{"compound": "MgZn2O3", "space_group": "P21, #4", "system": "La(Mg) defect, 1 of 4 replaced", "method": "DFT-PBE", "lattice constant a [Å]": 3.382, "unit cell dimension b [Å]": 5.391, "lattice parameter c [Å]": 8.829, "mean dopant–neighbour distance over the 4 closest atoms [Å]": 2.270, "relative change in mean atomic volume [%]": 6.766}
{"compound": "ordered Ge0.25Si0.75O2", "space_group": "P2/m, #10", "method": "DFT-r2SCAN", "lattice constant a [Å]": 4.237, "unit cell dimension b [Å]": 2.720, "lattice parameter c [Å]": 8.496}